DFT results

| Formula | Functional | Shear elastic modulus [GPa] | Young's modulus [GPa] | lab value |
|---|---|---|---|---|
| wurtzite InAs | r2SCAN+rVV10 | 28 | 72 | InAs (F-43m): shear modulus 28 GPa, Young's modulus 74 GPa |